First-principles data

WO3 (P31m) | r2SCAN, of the electrons alone, at long wavelengths | refr. index: 2.178 | birefringence magnitude: 0.161; vs lab value: WO3 (P21/c): refractive index = 2.3, size of the birefringence = 0.42 (single crystal, 298 K, maximum birefringence, modified Chaulnes method)
ZrV<sub>2</sub>O<sub>6</sub>F<sub>2</sub> (P-3m1, trigonal) | r2SCAN, of the electrons alone | refr. index: 1.858 | birefringence magnitude: 0.299
double perovskite Sr<sub>2</sub>DyNbO<sub>6</sub> | r2SCAN, of the electrons alone, at long wavelengths | refr. index: 2.063 | birefringence magnitude: 0.010
La<sub>2</sub>NCl<sub>3</sub> (Ibam, orthorhombic) | r2SCAN, of the electrons alone, at long wavelengths | refr. index: 2.021 | birefringence magnitude: 0.101
TaPtIn (F-43m) | r2SCAN, of the electrons alone | refr. index: 4.421 | birefringence magnitude: 0.000
KScH<sub>2</sub>O (P4/mmm, tetragonal) | r2SCAN, of the electrons alone, at long wavelengths | refr. index: 1.967 | birefringence magnitude: 0.202
CsTlWO<sub>4</sub> (P-1, triclinic) | r2SCAN, of the electrons alone, at long wavelengths | refr. index: 1.843 | birefringence magnitude: 0.089
Ge<sub>3</sub>SeS<sub>2</sub> (Pnma, orthorhombic) | r2SCAN, of the electrons alone, at long wavelengths | refr. index: 3.147 | birefringence magnitude: 0.177